Calculated properties

PET-OMat-S (machine-learned potential) predicts that YFe6Si6 (P6/mmm) (remark: without LO-TO splitting) has a highest optical phonon frequency at Γ of 513 cm-1. HSE predicts that a (001)-oriented surface of YZn2Ge2 (Cmcm) (4.0 Å thick layer) has a calculated bandgap energy of 0.00 eV. AM05 gives Co5Ag2Cu (P3m1) a mean density of states in a window of roughly ±0.4 eV centred on E_F of 0.900 states/eV per atom, a spin polarization ratio near the Fermi energy of -61.64 % and a maximum site-projected spin moment of 1.717 μB. MACE-MPA-0 (machine-learned potential) predicts that a Bi dopant on a Ge site (Bi_Ge) in NbGe2 (P3212) (substituted fraction x = 1/18) has a substitution energy of 1.69 eV.